Computed values

PBEsol ΔSCF on r²SCAN+rVV10 geometries run on hydroxylated α-cristobalite SiO2(101) (single silanols, 4.9 OH/nm²), C atom (in C2H5Cl3Mo; bonded to 3 H and C) of the adsorbed product of the step O-MoCl4* + BEt3 → O-MoEtCl3* + BEt2Cl (earlier: MoCl5 binds at O-H and loses Cl as HCl), surface coverage 0.61 nm⁻² (remark: its lab check passed, but had no case like this; the product may have lower forms) finished: C 1s core-electron binding energy (CEBE) from the adsorbate-free substrate's vacuum level on a scale anchored to one measured line = 290.45 eV